DFT results

Crystal; Space group; Case; Functional; Remark; Result
Si dangling bond (three C back bonds) near the interface of SiO2 with the polar faces of 4H-SiC; -; 0.8 Å into the 4H-SiC from interface 1, the Si face, (0001), of 4H-SiC against SiO2, total charge 0, reaction: among the atoms of Si-H + H2S, a step that breaks Si-H and S-H and forms Si-H, Si-S and O-H; HISS + transition-state theory with a kT/h prefactor; "one path at one site in one model; a more direct path may be much lower; not checked against measurements"; "log10 of the zero-point-corrected forward rate per second (at 125 °C) -7.2; log10 of the zero-point-corrected forward rate per second (at 400 °C) 1.2; log10 of the zero-point-corrected reverse rate per second (at 125 °C) 6.4; log10 of the zero-point-corrected reverse rate per second (at 400 °C) 9.3"
cobalt monoaluminide; Pm-3m; V_Co–P complex; PBEsol on rescaled r²SCAN geometries; "not checked against measurements; run without spin, though r2SCAN would give the crystal moments; the small cell strains the interstitial, raising its energy"; "log10 of the vacancies per host atom needed to trap half of the P (100 °C) -57.0; log10 of the vacancies per host atom needed to trap half of the P (400 °C) -31.5; log10 of the vacancies per host atom needed to trap half of the P (800 °C) -19.6"
breaking of the Si-O bond in Si(OH)2F-OH with H2PO4⁻ as the aqueous etching species; -; 3 additional explicit water molecules, 1 M etchant, associative pathway, not the lowest path found; LC-ωPBE-D3(BJ)/SMD//B3LYP-D4; this method missed its lab check; Gibbs energy barrier at 25 °C (largest rise from the reactants or any minimum reached first) 32.3 kJ/mol
α-quartz silicon dioxide; P3221; sulfur substituting for oxygen neighboring hydrogen in an interstitial position, charge 0, spin 1/2, about C1 symmetry, nucleus: Si with 3 O at 1.60 to 1.61 Å and 1 S at 2.09 Å, 2.64 Å from the atom with the most spin; r²SCAN on HSE06 geometries; "this charge is never the stable one; the isotropic part lacks core polarization"; "isotropic ²⁹Si hyperfine coupling a -12.0 MHz; axial ²⁹Si hyperfine coupling b (A∥ = a + 2b) -1.52 MHz"
the reaction MoCl4(g) + 4 SiH2I2(g) → MoSi2(s) + 2 SiCl2(g) + 8 HI(g); -; -; ωB97M(2) with measured sublimation enthalpies and rev-vdW-DF2's formation energy of the solid; the same calculation in ωB97M-V missed its lab check; reaction enthalpy at 298 K 3.01 eV
Ge(111) with a monolayer of H (one on each outermost Ge atom); -; etch step (*Ge)Si(OH)3 + HCl(g) → *GeH + SiCl(OH)3(g) (HCl breaking the last Si-Ge back bond), lateral cell size: 1.25 nm²; transition-state theory on HSE06-D3(BJ)//r²SCAN+rVV10; r2SCAN+rVV10 missed its lab check on barriers; "log10 of the rate of crossing the barrier in s⁻¹ (from the gas at 1 Torr, per free site, 25 °C) -13.4; log10 of the rate of crossing the barrier in s⁻¹ (from the gas at 1 Torr, per free site, 250 °C) -7.0; log10 of the rate of crossing the barrier in s⁻¹ (from the gas at 1 Torr, per free site, 600 °C) -3.5; log10 of the rate constant of crossing the barrier in s⁻¹ (from the adsorbed state, 25 °C) -9.0; log10 of the rate constant of crossing the barrier in s⁻¹ (from the adsorbed state, 250 °C) -0.1; log10 of the rate constant of crossing the barrier in s⁻¹ (from the adsorbed state, 600 °C) 4.6"
solid Au(C9H18N2)(hmds) (C9H18N2 has SMILES CC(C)N1[C-]=[N+](C(C)C)CC1); -; molecular crystal, space group C2/c, Z = 2 in the primitive cell; r²SCAN+rVV10//rev-vdW-DF2; "the same calculation in rev-vdW-DF2 missed its lab check on differences between like compounds; melting and decomposition are ignored"; "log10 of the vapor pressure in Pa (25 °C) -6.5; log10 of the vapor pressure in Pa (125 °C) 0.0; log10 of the vapor pressure in Pa (175 °C) 2.1; log10 of the vapor pressure in Pa (225 °C) 3.8; sublimation temperature at a vapor pressure of 1 Torr 450 K"
indium-doped cubic-phase ZnS (F-43m) (In on 1.56% of Zn sites, 4.0×10²⁰ In atoms per cm³); -; periodically doped with neutral impurities, r2SCAN cell parameters from before doping, excluding SOC; r2SCAN; "not checked against measurements; its carriers are neither clearly free nor bound; the conduction band edge is ill-defined"; "shift on doping of the lowest level into which the conduction band edge splits (majority spin) -0.346 eV; spectral weight of the lowest level into which the conduction band edge splits (majority spin) 45 %; shift on doping of the second-lowest level into which the conduction band edge splits (majority spin) 0.190 eV; spectral weight of the second-lowest level into which the conduction band edge splits (majority spin) 55 %"
amorphous indium gallium zinc oxide with an atomic ratio of In:Ga:Zn = 4:2:3; -; "H atom (neighbours Zn at 1.57 Å (which has 3 O), In at 2.08 Å (5 O); nearest O at 2.38 and 2.53 Å) at an O vacancy holding one H (charge -1; as H on metal; the missing O was bonded to 3 In and 1 Zn; nearest metals In at 2.0 Å, In at 2.0 Å, Zn at 2.3 Å, In at 2.7 Å and Zn at 3.2 Å)"; HSE06 on r²SCAN geometries; "such values missed their lab check, which had only other elements; a learned potential made the glass; it may ionize in a larger cell; metals trap two of the electrons, and in HSE06 such forms are almost never as stable as charge +1"; "quadrupole coupling C_Q of ²H 0.067 MHz; field-gradient asymmetry η 0.21"
bcc tantalum metal; -; diffusion of tantalum-site zinc via tantalum vacancies, path: the lowest for long-range travel; RPBE; "a rival form or path lies close; the same calculation in PBEsol missed its lab check"; "migration volume (positive if pressure raises the barrier) 0.6 Å³; slope of the migration barrier with tensile biaxial strain in the (110) plane (minimum over orientations) -40 meV/%; slope of the migration barrier with tensile biaxial strain in the (110) plane (maximum over orientations) 31 meV/%; slope of the migration barrier with tensile strain under uniaxial stress along [100] -2 meV/%"
m-HfO2(001) on a-SiO2; -; "Hf atom (bonded to 7 O at 2.00 to 2.80 Å; 4.0 Å from the defect's centre; 1.5 Å into the monoclinic HfO2 from the interface) at an O vacancy with added N (charge +3; 0.6 Å into the amorphous SiO2 from the interface) in a stack"; PBEsol ΔSCF on HSE06 geometries; "atoms' shifts narrowly missed their lab check; one small model of the interface; includes a wider rearrangement of the stack; atoms move off their sites; the atoms were relaxed in a higher electronic state; the frozen core made Hf's shifts 21% too large in test molecules"; "core-level Hf 4f binding-energy shift (relative to the mean line inside the monoclinic HfO2 without the defect) 1.07 eV; initial-state part of the Hf 4f shift (relative to the mean line inside the monoclinic HfO2 without the defect) 1.04 eV; final-state (screening) part of the Hf 4f shift (relative to the mean line inside the monoclinic HfO2 without the defect) 0.03 eV"
zirconium orthosilicate; I41/amd; magnesium substituting for silicon; r2SCAN; this charge state isn't settled; "Bader charge of the Mg atom (defect charge +3) 1.74 e; Bader charge of the Mg atom (defect charge +2) 1.74 e; Bader charge of the Mg atom (defect charge +1) 1.74 e; Bader charge of the Mg atom (defect charge -2) 1.73 e"
octafluorocyclobutane adsorbed on amorphous HfO2 with 6.7 F per nm²; -; undissociated, 0.84 molecules/nm²; r²SCAN+rVV10; "not checked against measurements; one small patch, and a learned potential made the glass; the surface is metastable, as it has a lower form"; adsorption energy (negative if bound) -0.72 eV
C_O near the a-Al2O3/a-InGaZn4O7 interface; -; 0.3 Å into the a-Al2O3 from interface 1; HSE06; "one site in one model; includes a wider rearrangement of the stack; its depth differs with its charge; this method missed its lab check"; transition level above valence band of amorphous InGaZn4O7 (+6/+4) 1.90 eV
substitutional Co on the Ru sublattice at the Σ7 (321)/[-111] STGB in CsCl-type RuAl; -; one solute per 1.00 nm² of GB, occupying the most loosely packed Ru site; r2SCAN; not checked against measurements; segregation energy from a substitutional site in bulk RuAl (negative if bound) 0.33 eV
ordered ZnSe0.25S0.75; P-43m; phosphorus in an interstitial position, alloy with ordered site occupancies; DD-RSH-CAM; "a lower state may be missing; a charge may not be stable; the guest may have taken a host atom's site; a further charge may be stable; this method missed its lab check"; highest stable charge 5 e
ordered Ge0.25Si0.75; P-4m2; platinum substituting for silicon, ordered alloy, 1c site with 4 Si nearest neighbors at an average distance of 2.36 Å; DD-RSH-CAM; "spin-orbit coupling matters here, and is left out; less sure for a partly filled d or f shell; this method missed its lab check"; transition level below conduction band (0/-1) 0.18 eV
hydroxyl-terminated wurtzite ZnO(0001) with bridging OH at a surface density of 5.6 nm⁻²; -; "surface O atom (bonded to H and 2 Zn; donating an H bond to O; 0.1 Å above the adsorbate-free surface's top heavy atom) beside the adsorbed product of the step O-In(NMe2)2* + H2O → O-In(NMe2)(OH)* + HNMe2 (earlier: In(NMe2)3 monomer binds at O-H and loses NMe2 as HNMe2), adsorption density 0.92 nm⁻²"; r²SCAN+rVV10; "the slab has an unscreened polarization field; the product may have lower forms"; "bond length O-H 0.99 Å; bond length O-Zn 2.02 Å; hydrogen-bond length from H to its acceptor (donated to O) 1.86 Å"
SiH2Cl2 adsorbed on Si-terminated NbSi2(10-12) precovered with 3.9 N(CH3)2 per nm²; -; 1.53 nm² cell; optB88-vdW//rev-vdW-DF2; "the same calculation in rev-vdW-DF2 missed its lab check on clean surfaces; an adsorbed state may be short-lived; it may split as it lands; it binds differently on the clean surface"; change in adsorption energy from the clean surface (positive if weaker) 0.31 eV
reaction Ni(CH2CHCH2)(Cp)* → Ni(Cp)* + CH2CHCH2* on Si-terminated NiSi2(111) precovered with 5.2 CH2CHCH2 per nm²; -; periodic surface cell of 1.15 square nanometres; harmonic transition-state theory on RPBE//rev-vdW-DF2; "the surface itself rearranges; the layer rearranges into a lower form than its reference; the barrier may be too high, as the path starts above the reactants' lowest state; counts from the reactant's rearranged layer; the top may be too high, as its layer is in a higher form than the reactant's; the search may have missed a lower arrangement of the layer; the path may rise further; a lower path may have been missed; only an estimate, as no saddle converged; may be too fast, as any rise to the separated fragments isn't counted; the reactant is unbound in this method, so this means little"; "log10 of the forward rate constant in s⁻¹ (200 °C) -42.3; log10 of the forward rate constant in s⁻¹ (300 °C) -33.0; log10 of the forward rate constant in s⁻¹ (400 °C) -26.4"
product complex for the gas-phase protonolysis reaction TiH2I2 + H2 → TiH3I + HI; -; S = 0; r²SCAN-D4//ωB97X-D3(BJ); not checked against measurements; enthalpy at 298 K relative to the separated reactants 156.4 kJ/mol
amorphous gallium zinc oxide with an atomic Ga:Zn ratio of 1:1; -; "O atom (neighbours Ga at 1.85 Å (which has 4 O), Ga at 1.94 Å (4 O), Ga at 2.00 Å (5 O), Zn at 2.13 Å (4 O); 3.28 Å from the defect) at an O vacancy (charge +2; the missing O was bonded to 2 Ga and 1 Zn; nearest metals Ga at 2.7 Å, Ga at 3.2 Å, Ga at 3.3 Å, Zn at 3.4 Å and Ga at 3.5 Å), smeared by 1 eV, energy axis anchored to the peak position measured for ZnO"; LAK with a full core hole on r²SCAN geometries; "such values missed their lab check; a learned potential made the glass; includes a lasting rearrangement of the glass"; "onset of the O K-edge absorption (where the cross-section reaches 0.25 Mb) 533.12 eV; centroid of the O K-edge absorption (over 528 to 548 eV) 538.90 eV; peak energy of the O K-edge absorption (1st of 3 peaks) 535.0 eV; peak energy of the O K-edge absorption (2nd of 3 peaks) 537.4 eV; peak energy of the O K-edge absorption (3rd of 3 peaks) 539.7 eV"
AlH3I(ads) → AlH3(ads) + I(ads) on Al/Cu-terminated θ-CuAl2(101); -; -; harmonic transition-state theory on r²SCAN+rVV10//rev-vdW-DF2; the same calculation in rev-vdW-DF2 missed its lab check on barriers; "log10 of the forward rate constant in s⁻¹ (200 °C) 9.9; log10 of the forward rate constant in s⁻¹ (300 °C) 10.4; log10 of the forward rate constant in s⁻¹ (400 °C) 10.7; log10 of the backward rate constant in s⁻¹ (300 °C, per site at unit coverages) 8.1"
hydrolysis of the B-O bond in B(OH)2-OSi(OH)3 (a borosilicate glass cluster model) by water in aqueous solution; -; with 1 more explicit water, in pure H2O, adduct-forming associative path; PBE0-D3(BJ)/SMD//B3LYP-D4; "this method missed its lab check; the change with temperature is unreliable"; "log10 of the Eyring rate per bond in s⁻¹ (80 °C, in pure water) 0.1; log10 of the Eyring rate per bond in s⁻¹ (160 °C, in pure water) 1.0"
titanium silicocarbide; P63/mmc; palladium diffusion by exchange with a vacancy, occupying the Si lattice site, associated with a missing Si atom; RPBE on r²SCAN geometries; the same calculation in r2SCAN missed its lab check; activation energy of diffusion at a fixed vacancy concentration 0.73 eV
adsorbate-free GaN(10-10); -; ordered monolayer of the thiol C6HF5S (R-SH → RS* + H*, R = pentafluorophenyl, H* on a surface anion); r²SCAN+rVV10 on rev-vdW-DF2 geometries; "not checked against measurements; a small difference, which magnifies errors"; "reaction energy per added molecule (on going from 2.43 to 3.04 per nm², negative if favourable) -3.6 eV; reaction energy per added molecule (on going from 3.04 to 4.06 per nm², negative if favourable) -2.4 eV"
4H-SiC(000-1), with one H on each top C atom; -; etch step (*Si)3CH + H(g) → (*Si)2CH2 + *Si• (H• breaking the C-Si back bond, from the C side), 0.98 nm² cell; transition-state theory on rev-vdW-DF2//r²SCAN+rVV10; "r2SCAN+rVV10 missed its lab check on barriers; a lower path may exist; on the hexagonally stacked one of this polytype's two terraces; semilocal DFT tends to lower or remove radicals' barriers"; "log10 of the rate of crossing the barrier in s⁻¹ (from the gas at 1 Torr, per free site, 25 °C) -9.3; log10 of the rate of crossing the barrier in s⁻¹ (from the gas at 1 Torr, per free site, 250 °C) -3.1; log10 of the rate of crossing the barrier in s⁻¹ (from the gas at 1 Torr, per free site, 600 °C) 0.2"
amorphous indium gallium zinc oxide with an atomic ratio of In:Ga:Zn = 1:3:6; -; 42 Zn atoms, pristine, quenched model 6; r2SCAN; "not checked against measurements; a learned potential made the glass"; "standard deviation over atoms of the initial-state Zn 1s shift 0.29 eV; lowest initial-state Zn 1s binding-energy shift (relative to their mean) -0.68 eV; highest initial-state Zn 1s binding-energy shift (relative to their mean) 0.46 eV"
amorphous indium gallium oxide with an atomic In:Ga ratio of 2:1; -; "In atom (bonded to 7 O; to 6 O without the defect; 3.04 Å from the defect) at an O vacancy (charge +2; the missing O was bonded to 2 In and 1 Ga; nearest metals Ga at 2.0 Å, In at 2.3 Å, In at 2.5 Å, Ga at 2.7 Å and In at 3.0 Å)"; HSE06 on r²SCAN geometries; "such values missed their lab check, which had only other elements; a learned potential made the glass"; quadrupole coupling C_Q of ¹¹⁵In -225 MHz
SiO2/Si(001) system with nitrogen incorporation; -; "added P atom (bonded to 3 O at 1.63 to 1.64 Å; 5.9 Å into the amorphous SiO2 from the interface) at a Si dangling bond (backed by three O) with P in place of the Si (charge 0; 5.9 Å into the amorphous SiO2 from the interface) in a stack"; PBEsol ΔSCF on HSE06 geometries; "atoms' shifts narrowly missed their lab check; one small model of the interface; a final state kept from drawing electrons into an empty level"; core-level P 2p3/2 binding energy (from the valence band maximum of Si, calibrated to one measured line) 133.10 eV
free sheet of graphene; -; one impact of a neutral 25 eV Cl atom, incident along the normal, on a line that passes 1.10 Å from C at the top and 1.11 Å from C at the top, slab at 0 K; r²SCAN molecular dynamics; one trajectory, not a mean; "kinetic energy of the atoms that stay (at the run's end, after 163 fs) 10.98 eV; gain in potential energy (at the run's end, after 163 fs) 10.61 eV; energy carried off by the damping that stands for the surrounding solid (at the run's end, after 163 fs) 2.01 eV"
orthorhombic antipolar ZrO2 (space group No. 61, Pbca) containing beryllium on 3.12% of its cation sites and charge-balancing oxygen vacancies on 1.56% of its O sites; -; on a (111) polar-phase template at +2% epitaxial strain, in its own energetically favored orientation, one Zr31BeO63 quasirandom configuration; PBEsol; not checked against measurements; energy relative to the polar Pca21 film 14.4 meV per formula unit